Computed values

## InGaZnO4 in the amorphous state, O atom (neighbours Zn at 1.97 Å (which has 4 O), Zn at 2.04 Å (3 O), Zn at 2.07 Å (4 O), In at 2.13 Å (5 O); 2.78 Å from the defect) at an O vacancy (charge 0; the missing O was bonded to 1 Ga and 2 Zn; nearest metals Zn at 1.6 Å, Ga at 1.7 Å, Zn at 1.8 Å, Zn at 2.7 Å and Zn at 3.3 Å)
r2SCAN results
remark: such values missed their lab check; a learned potential made the glass
oxygen-17 quadrupolar coupling C_Q: -2.20 MHz
asymmetry parameter of the nuclear quadrupole interaction: 0.75